We ran TASK on O_i near the Al2O3/GaAs(001) interface with Ga termination (8.1 Å into the GaAs from interface 2, the lower cation-terminated (001) face of GaAs against Al2O3, bonded to 1 As + 1 Ga at charge 0, bonded to 4 Ga at charge -2) (remark: one site in one model; one charge is only metastable; the same calculation in HSE06 missed its lab check) and found that its defect transition level (0/-1) above E_V of GaAs is 2.17 eV.
When arsenic vacancy (V_As) in the vicinity of the HfO2/GaAs(110) interface (0.9 Å deep in GaAs, measured from interface 1 (upper (110) face of GaAs against HfO2), 3 Ga + 1 Hf neighbours) is calculated with TASK (remark: one site in one model; includes a wider rearrangement of the stack; the defect moves or rebonds away from this site; not converged with the cell's size; the same calculation in HSE06 missed its lab check), the defect transition level (-1/-3) above E_V of GaAs is 0.94 eV.